Computed values

PBE+D2 run on InGaS2 (P3m1, #156), on the lattice of InGaSe2 finished: computed energy band gap = 0.55 eV
PBE+D3(BJ) run on HfPtSe4 (P2/m) (remark: doubtful: the gap is so narrow that the bands may be crossed or inverted) finished: computed energy band gap = 0.05 eV
HSE03 run on HfZrO4 (Pc, #7) finished: computed energy band gap = 5.12 eV
DFT-PBE run on In2Ga2PAs2Sb (Pmm2, #25), +1.6% uniaxial strain along [001] finished: computed energy band gap = 0.00 eV
HSE06@PBE run on ZnNaAgSnSe4 (C2, #5), at 2 GPa finished: computed energy band gap = 1.67 eV
DFT-PBEsol run on GeTiO3 (Pm-3m) finished: computed energy band gap = 2.03 eV
DFT-PBE run on CSi7 (R3m, #160) finished: computed energy band gap = 0.00 eV
HSE06@PBE run on Cd2HgS3 (I-4m2, #119), +2% biaxial strain in the (001) plane (remark: doubtful: the k-mesh, or the interpolation on it, may be too coarse) finished: computed energy band gap = 1.26 eV
LDA (VWN) run on SiGe (Pmma), +1% biaxial strain in the (010) plane (remark: doubtful: the gap is so narrow that the bands may be crossed or inverted) finished: computed energy band gap = 0.05 eV [observed: Si0.5Ge0.5 (alloy, amorphous): optical gap 1.43 eV (film, hydrogenated a-Si,Ge:H, about 50 at.% Ge, magnetron sputtered, Tauc plot)]
HSE06@PBE run on SiO2 (C2, #5) finished: computed energy band gap = 7.47 eV [observed: SiO2 (amorphous, fused silica): band gap 9.0 eV (298 K)]
DFT-PBE run on BaCaYBiO6 (F-43m, #216), on the lattice of BaCaYSbO6 finished: computed energy band gap = 2.84 eV
DFT-PBEsol run on Hg2MgZn3Se6 (Cc, #9) finished: computed energy band gap = 0.49 eV
DFT (LDA) run on Bi2Sb2Se3Te3 (Cm, #8), -3% uniaxial strain along [010] (remark: doubtful: the gap is so narrow that the bands may be crossed or inverted) finished: computed energy band gap = 0.07 eV
DFT (LDA) run on TiMoS4 (P2/m, #10) finished: computed energy band gap = 0.00 eV
hybrid DFT (HSE06) run on HfTiO4 (Pc, #7), -0.75% uniaxial strain along [001] finished: computed energy band gap = 4.86 eV [observed: HfTiO4 (orthorhombic, Pbcn): optical gap 3.42 eV (film, annealed, indirect allowed transition, XPS Hf:Ti 0.38:0.62, optical absorption)]
HSE06@PBE run on RuO4 (C2/c, #15) finished: computed energy band gap = 3.70 eV